Calculated properties

| crystal | case | functional | remark | result |
|---|---|---|---|---|
| atomic Cl adsorbed on Al/Cu-terminated θ-CuAl2(101) | - | rev-vdW-DF2 | - | nearest-neighbour Cl_ads–Al_surf distance 2.22 angstrom; nearest-neighbour Cl_ads–Cu_surf distance 2.52 angstrom |
| clean AlN(10-10) with adsorbed SiHCl<sub>3</sub> | coverage 1.08 × 10¹⁴ cm⁻², molecular state | r2SCAN+rVV10 | partly dissociated, with a bond stretched by over 18%; at best metastable, as a reacted form is lower in r2SCAN+rVV10 | shortest interfacial Cl-Al bond, adsorbate Cl to substrate Al 2.26 angstrom; shortest interfacial Si-N bond, adsorbate Si to substrate N 1.72 angstrom; shortest interfacial H-Al bond, adsorbate H to substrate Al 1.72 angstrom; largest Si-Cl bond length change upon adsorption 0.484 angstrom; largest Si-H bond length change upon adsorption 0.236 angstrom |
| HCl on Al/Rh-terminated RhAl(110) with 6.9 preadsorbed Cl atoms/nm² | cell cross-section 1.01 nm^2 | rev-vdW-DF2 | an adsorbed state may be short-lived | nearest-neighbour Cl_ads–Al_surf distance 2.49 angstrom; chlorine–hydrogen bond length in the adsorbate 1.43 angstrom |
| Cl adatom on C-precovered, Al-terminated Al<sub>3</sub>Ta(110) (9.3 C/nm²) | cell cross-section 1.4 nm^2 | rev-vdW-DF2 | the surface itself rearranges; the layer rearranges into a lower form than its reference; the layer has a lower arrangement that the search missed; the search may have missed a lower arrangement of the layer; may include a further rebuilding of the surface | nearest-neighbour Cl_ads–Al_surf distance 2.33 angstrom |
| Al(CH<sub>3</sub>)<sub>2</sub>Cl<sub>2</sub> adsorbate on NiAl(100), Al-terminated | - | rev-vdW-DF2 | some starts fell apart, so it may be short-lived | nearest-neighbour Cl_ads–Al_surf distance 2.37 angstrom; aluminum–carbon bond length in the adsorbate 1.95 angstrom; aluminum–chlorine bond length in the adsorbate 2.32 angstrom |